Simulation summary

With LDA, we obtain for the (100) surface of MoCr4 in I4/m (12.9 Å film) an electronic density of states near the Fermi level (within about 0.2 eV) of 0.940 states/eV per atom.